DFT results

ordered PbHf0.75Ti0.25O3 (space group Pm), (031) facet by r²SCAN => γ_surf 1.0 J/m2
CoRu3 (space group P63/mmc), (10-11) facet by r²SCAN => γ_surf 3.0 J/m2
UZrC2 (space group R-3m), (10-14) facet by r²SCAN => γ_surf 1.5 J/m2
FeIrO4 (space group I41md), (310) facet by r²SCAN => γ_surf 1.5 J/m2
TlIn2GaTe4 (space group I222), (011) facet by r2SCAN+rVV10 (remark: perhaps lowered by a distortion) => γ_surf 0.3 J/m2
ZrSnO4 (space group P2/c), (11-1) facet by r2SCAN+rVV10 => γ_surf 1.5 J/m2
magnesium orthovanadate (Mg3V2O8) (space group Cmce), (131) facet by r²SCAN => γ_surf 1.0 J/m2
CaLaMgTaO6 (space group Pc), (010) surface by r²SCAN => γ_surf 1.4 J/m2
CaGaP (space group Pnma), (001) surface by r²SCAN => γ_surf 0.8 J/m2
Heusler Ni2TiIn, (311) facet, spin polarisation off by r²SCAN => γ_surf 2.0 J/m2
Pd4SnSb3 (space group Imm2), (011) facet by r²SCAN => γ_surf 0.9 J/m2
CsAs3O8 (space group P-3), (10-11) facet by r²SCAN => γ_surf 0.5 J/m2
Y5GaTe4 (space group I4/m), (100) facet by r2SCAN+rVV10 => γ_surf 0.8 J/m2
LuCu4In (space group F-43m), (210) facet by r²SCAN => γ_surf 1.7 J/m2
Cd6GeO8 (space group Fm-3m), (211) surface by r²SCAN (remark: perhaps lowered by a distortion) => γ_surf 1.3 J/m2
Hf4C3O (space group Cmmm), (201) facet by r²SCAN => γ_surf 1.8 J/m2